{"formula": "HZO", "sg": "No. 4", "case": "bromine substituting for oxygen, an ordered alloy, on the 2a site with 2 Zr + 1 Hf + 1 O neighbours at a mean 2.21 Å", "xc": "HSE06 hybrid DFT", "r_min(Br–Zr), charge state q = +1 [Å]": 2.45, "Br off-site displacement, q = +1 [Å]": 0.35, "r_min(Br–Zr), charge state q = 0 [Å]": 2.44, "Br off-site displacement, q = 0 [Å]": 0.31}